Calculated properties

half-Heusler MnIrSb (space group F-43m), (111)-oriented surface, top layer Mn, then Ir by r²SCAN => work function 3.8 eV
tetragonal ThRh4B4 (space group P42/nmc), (100)-oriented surface, top layer a half layer of Rh, then B by r²SCAN => work function 4.2 eV
tetragonal BaPt4Si4 (space group I4/m), (100)-oriented surface, top layer Ba, then 2 Si by r²SCAN => work function 2.6 eV
trigonal AgInSe2 (AISe) (space group P3m1), (0001)-oriented surface, top layer Se, then In by r2SCAN+rVV10 => work function 4.8 eV
FeB-type HfSi (space group Pnma), (001) surface, ending in HfSi over HfSi by r²SCAN => work function 3.7 eV
tetragonal Hf5Si4 (space group P41212), (100)-oriented surface, top layer Si, then a half layer of Hf and Hf2Si by r²SCAN => work function 4.1 eV
rhombohedral CdIn4Sb4Se (space group R3m), (10-11)-oriented surface, top layer Sb, then In, Sb and In by r2SCAN+rVV10 => work function 4.0 eV
Ba2MnPd3Sb4 (space group P-4m2), (100) surface, ending in BaMnPdSb2 over BaPd2Sb2 by r2SCAN+rVV10 => work function 3.8 eV
orthorhombic Gd2RuB6 (space group Pbam), (010)-oriented surface, top layer B, then B by r²SCAN => work function 4.6 eV
orthorhombic Ca2InN (space group Cmcm), (021)-oriented surface, top layer a half layer of Ca, then N by r²SCAN => work function 2.6 eV
orthorhombic NiRu3Al4 (space group Pmmm), (001)-oriented surface, top layer Ru, then Al by r²SCAN => work function 4.8 eV
rhombohedral Mn2S3 (dimanganese trisulfide) (space group R-3), (0001)-oriented surface, top layer a half layer of Mn, then 3 S by r²SCAN => work function 4.7 eV